First-principles data

Formula  Case  Method  Remark  log10 rate constant (cm3 molecule-1 s-1, 100 °C, high-P limit)  log10 rate constant (cm3 molecule-1 s-1, 200 °C, high-P limit)  log10 rate constant (cm3 molecule-1 s-1, 300 °C, high-P limit)  log10 rate constant (cm3 molecule-1 s-1, 400 °C, high-P limit)
gas-phase ligand exchange between Co(CH₂CHCH₂)(CO)₃ and SiH₂Cl₂ to form CoH(CO)₃ and SiHCl₂CH₂CHCH₂  -  transition-state theory with Eckart tunneling on r²SCAN-D4//ωB97X-D3(BJ)  not checked against measurements; part of the path wasn't followed, so the barrier may be higher  -31.3  -27.8  -25.6  -24.0
the gas-phase protolysis WOCl4 + HI → WOCl3I + HCl  -  transition-state theory with Eckart tunneling on PBE0-D3(BJ)//ωB97X-D3(BJ)  the same calculation in ωB97M-V missed its lab check on rates  -18.8  -17.6  -16.8  -16.2
gas-phase reaction SiH(CH₃)₃ + HI → SiI(CH₃)₃ + H₂  -  transition-state theory with Eckart tunneling on r²SCAN-D4//ωB97X-D3(BJ)  the same calculation in ωB97M-V missed its lab check on rates  -28.1  -24.9  -22.8  -21.2
gas-phase insertion Pt(CH3)2(cod) + SiCl2 → Pt(SiCl2CH3)(CH3)(cod)  cod: 1,5-cyclooctadiene  transition-state theory with Eckart tunneling on PW6B95-D3(BJ)//ωB97X-D3(BJ)  the same calculation in ωB97M-V missed its lab check on rates; overstated, as the saddle lies below the reactants; may be far slower at low pressure  -9.7  -10.4  -11.3  -12.0
gas-phase addition reaction of WOF₄ with HCl giving W(OH)ClF₄  -  transition-state theory with Eckart tunneling on CCSD(T)//ωB97X-D3(BJ)  not checked against measurements; may be far slower at low pressure; its basis overbinds saddles with such heavy atoms, so the barrier is probably too low  -26.1  -23.4  -21.6  -20.3
gas-phase reaction Hf(CH3)2Cp2 + HOSiH2OSiH2OH → Hf(OSiH2OSiH2OH)(CH3)Cp2 + CH4  second reactant: a molecular model of a pair of neighbouring silanols; surface modeled: silica  transition-state theory with Eckart tunneling on r²SCAN-D4//ωB97X-D3(BJ)  not checked against measurements; a proton relay through the neighboring OH wasn't searched, and can be far lower  -17.3  -17.4  -17.4  -17.5
gas-phase reaction Si(CH3)2(N(CH3)2)2 + SiH3NHSiH3 → Si(CH3)2(N(CH3)2)(N(SiH3)2) + HN(CH3)2  second reactant: a molecular model of an imide bridge; surface modeled: silicon nitride  transition-state theory with Eckart tunneling on ωB97M-V//ωB97X-D3(BJ)  not checked against measurements  -32.2  -29.0  -26.9  -25.3
gas-phase reaction H2O + cyclo[OSiH2OSiH2OSiH2OSiH2] → HOSiH2OSiH2OSiH2OSiH2OH  second reactant: a molecular model of a siloxane ring of four Si; surface modeled: silica  transition-state theory with Eckart tunneling on PW6B95-D3(BJ)//ωB97X-D3(BJ)  not checked against measurements  -28.7  -25.4  -23.3  -21.7
the gas-phase ligand exchange GeCl4 + Al(CH3)3 → GeCl3CH3 + Al(CH3)2Cl  -  transition-state theory with Eckart tunneling on PBE0-D3(BJ)//ωB97X-D3(BJ)  not checked against measurements  -21.2  -19.9  -19.0  -18.3
gas-phase ligand exchange between BBr₃ and Zn(C₂H₅)₂ to form BBr₂CH₂CH₃ and Zn(C₂H₅)Br  -  transition-state theory with Eckart tunneling on ωB97M-V//ωB97X-D3(BJ)  not checked against measurements  -16.9  -16.6  -16.4  -16.2
gas-phase ligand exchange Ru(EtCp)2 + Al(CH3)3 → Ru(EtCp)(CH3) + Al(EtCp)(CH3)2  -  transition-state theory with Eckart tunneling on r²SCAN-D4//ωB97X-D3(BJ)  not checked against measurements; in ωB97M-V at 300 °C it's limited by the products' separation, so only an upper bound  -48.4  -39.7  -34.0  -30.4
gas-phase protolysis Ru(CH3)Cp(CO)2 + CH3OH → Ru(CH3O)Cp(CO)2 + CH4  -  transition-state theory with Eckart tunneling on r²SCAN-D4//ωB97X-D3(BJ)  the same calculation in ωB97M-V missed its lab check on rates  -38.9  -33.7  -30.3  -27.9
gas-phase metathesis WF₆ + Al(N(CH₃)₂)3 → W(N(CH₃)₂)F₅ + Al(N(CH₃)₂)2F  -  transition-state theory with Eckart tunneling on r²SCAN-D4//ωB97X-D3(BJ)  not checked against measurements; overstated, as the saddle lies below the reactants  -12.7  -13.2  -13.4  -13.6
bimolecular gas-phase abstraction step SiH₃ + RhCl(PF₃)₂ → SiH₃Cl + Rh(PF₃)₂  -  transition-state theory with Eckart tunneling on PW6B95-D3(BJ)//ωB97X-D3(BJ)  not checked against measurements; in ωB97M-V at 300 °C it's limited by collisions, so only an upper bound; part of the path wasn't followed, so the barrier may be higher; overstated, as the saddle lies below the reactants  -9.4  -9.3  -9.3  -9.3
gas-phase protolysis Ti(N(CH3)2)4 + N2H4 → Ti(N(CH3)2)3(NH2NH) + HN(CH3)2  -  transition-state theory with Eckart tunneling on PW6B95-D3(BJ)//ωB97X-D3(BJ)  the same calculation in ωB97M-V missed its lab check on rates  -20.9  -19.9  -19.1  -18.5
the gas-phase abstraction BCl3 + SiH3 → BCl2 + SiH3Cl  -  transition-state theory with Eckart tunneling on ωB97M-V//ωB97X-D3(BJ)  -  -20.6  -19.0  -17.9  -17.2
the gas-phase oxidative addition RuCl4 + H2 → RuH2Cl4  -  transition-state theory with Eckart tunneling on PBE0-D3(BJ)//ωB97X-D3(BJ)  the same calculation in ωB97M-V missed its lab check on rates; a ground state's spin is unsure; spin-contaminated; part of the path wasn't followed, so the barrier may be higher; a far lower saddle may exist; may be far slower at low pressure  -24.8  -21.9  -20.0  -18.7
gas-phase abstraction Ni(tmeda)Cl2 + H → Ni(CH3N(CH2)CH2CH2N(CH3)CH3)Cl2 + H2  tmeda: tetramethylethylenediamine  transition-state theory with Eckart tunneling on ωB97M-V//ωB97X-D3(BJ)  not checked against measurements; spin-contaminated  -19.8  -18.2  -17.1  -16.3
gas-phase ligand exchange WH2Cp2 + Al(CH3)2Cl → WHCp2Cl + AlH(CH3)2  -  transition-state theory with Eckart tunneling on PBE0-D3(BJ)//ωB97X-D3(BJ)  not checked against measurements  -29.7  -26.8  -24.8  -23.4
gas-phase silyl group transfer between NbF₅ and SiH₄ producing Nb(SiH₃)F₄ and HF  -  transition-state theory with Eckart tunneling on PW6B95-D3(BJ)//ωB97X-D3(BJ)  not checked against measurements  -36.6  -31.6  -28.2  -25.8
gas-phase reaction Ru(C2H5)Cp(CO) + SiH(OSiH3)3 → RuH(Si(OSiH3)3)(C2H5)Cp(CO)  second reactant: a molecular model of a hydride; surface modeled: silica  transition-state theory with Eckart tunneling on ωB97M-V//ωB97X-D3(BJ)  not checked against measurements  -20.5  -19.5  -18.8  -18.3
gas-phase silyl group transfer between HfI₄ and Si₂H₆ producing Hf(SiH₃)I₃ and SiH₃I  -  transition-state theory with Eckart tunneling on CCSD(T)//ωB97X-D3(BJ)  not checked against measurements; its basis overbinds saddles with such heavy atoms, so the barrier is probably too low  -34.2  -30.0  -27.2  -25.3
the gas-phase ligand exchange RhCl(PF3)2 + Zn(C2H5)2 → Rh(C2H5)(PF3)2 + Zn(C2H5)Cl  -  transition-state theory with Eckart tunneling on r²SCAN-D4//ωB97X-D3(BJ)  not checked against measurements; overstated, as the saddle lies below the reactants  -9.6  -9.8  -10.7  -11.6
the gas-phase reaction HfCp2Cl2 + Si(O)(OSiH3)2 → Hf(OSi(OSiH3)2(cyclo[CHCHCHCHCH]))CpCl2  second reactant: a molecular model of a silanone, which is an Si=O; surface modeled: silica  transition-state theory with Eckart tunneling on ωB97M-V//ωB97X-D3(BJ)  not checked against measurements  -23.7  -22.2  -21.2  -20.4